Within r2SCAN+rVV10, Ni3Sn4 (100) (C2/m) on top of Nb3Au (100) (Pm-3n) is found to have a work of separation of 3.41 J/m², a shortest distance across of 2.43 Å and a contact potential of 0.63 eV.

Within r2SCAN+rVV10, 2L-ZrCl2 is found to have a work of separation of 0.252 J/m², a shear stiffness of 13.2 GPa/nm and a gap between the layers' outermost nuclei of 3.052 Å.